First-principles data

crystal, system, functional, remark, "EB(C 1s) (EF = 0, calibrated to one experimental line) [eV]"
bare C54-TiSi2(001), "C atom (bonded to 3 H and In; one of 2 alike) of intact adsorbed InMe3, coverage 0.64 per nm²", r2SCAN ΔSCF on r2SCAN+rVV10 geometries, "its lab check passed, but had no case like this; the thin slab distorts; the surface is metastable, as it has a lower form; at best metastable, as a reacted form is lower", 283.45